DFT results

ordered InAs0.8Sb0.2 (Cm), neutral In monovacancy (next to 4 As), 30-atom simulation cell, with respect to the elemental phases by vdW-DF-C09 (remark: doubtful: it includes the strain energy of another functional's geometry) → E_form 2.93 eV